Simulation summary

DFT-r2SCAN gives a substitutional arsenic impurity at the oxygen site (As_O) in α-quartz SiO2 (P3221, trigonal) (net magnetization 0 μB (q = +1), 1 μB (q = 0)) (remark: the spin is unsure; a lower state was found; such values missed their lab check) a FWHM at 0 K of the luminescence from electron capture by a centre of charge +1 of 0.58 eV and a 0 K emission peak width (FWHM) for capture of a VBM hole by the 0 charge state of 0.53 eV.
r2SCAN+rVV10 gives the reaction MoCl5 → MoCl4* + Cl* at a full inhibitor layer of acetic acid (bound by AcOH + OH* → C2H3O2* + H2O; 5.4 per nm²), less one molecule per cell, on a-Al2O3 slab with 7.2 surface OH per nm² (1.11 nm² supercell) (remark: not checked against measurements; a structure isn't fully relaxed; from a constrained structure, not a true saddle; one patch of a glass that a learned potential made; the reference layer relaxed to a lower form; the slab has a lower form) an ETS relative to the separated reactants of 1.45 eV, a barrier height measured from the adsorbed state of 2.71 eV and a change in transition-state energy due to the inhibitor (inhibited − uninhibited, most favorable site on each) of 3.21 eV.